{"compound": "(1 0 0) orthorhombic Ba5Se4Te surface", "space_group": "Immm, #71", "system": "film 4.7 angstroms in thickness", "method": "PBEsol", "calculated E_gap [eV]": 2.38}
{"compound": "orthorhombic Mg5In", "space_group": "Cmmm, #65", "system": "neutral V_{Mg} defect (site 3 of 3), 36-atom host supercell, In-rich regime", "method": "PBEsol", "ΔEf [eV]": 0.74}
{"compound": "gadolinium diboride (GdB2)", "system": "film, in (11-20) orientation,, film thickness ~8 Å", "method": "HISS", "calculated E_gap [eV]": 0.00}
{"compound": "tetragonal RhPt2Zn4", "space_group": "I4/mmm, #139", "method": "r2SCAN+SOC", "electronic DOS in a window of about ±0.4 eV centered on the Fermi energy [states/eV per atom]": 0.283}
{"compound": "monoclinic Mg2GaAl2", "space_group": "P2/m, #10", "method": "PBEsol", "heat of formation [eV per atom]": -0.03}
{"compound": "monoclinic CdSn2I6", "space_group": "C2/m, #12", "method": "HSE12s", "calculated min. direct gap [eV]": 2.692}
{"compound": "orthorhombic Ga6P2As3Sb", "space_group": "Pmm2, #25", "system": "neutral P_{i} defect, supercell size: 24 atoms, reference: pure elements", "method": "HSE06", "remark": "doubtful: it includes the strain energy of another functional's geometry", "ΔEf [eV]": 3.37}
{"compound": "tetragonal CrFeNi6", "space_group": "P4/mmm, #123", "system": "neutral Fe_{Cr} defect, supercell of 32 atoms", "method": "r²SCAN", "average outward movement of the atoms coordinating the defect site [angstrom]": -0.018, "largest displacement of a host atom [angstrom]": 0.019}